β-Si3N4 (P6_3/m), Pt_Si defect, charge -2, atom: Pt with 4 N at 1.92 to 2.34 Å and 1 Si at 2.42 Å, part of the defect; PBEsol ΔSCF on r²SCAN geometries (remark: such values missed their lab check, which had only other elements; the ground state's spin is unsure; less sure, as charge may have moved towards the hole); Pt 4f binding energy minus that of platinum substituting for silicon in charge state 0: -2.86 eV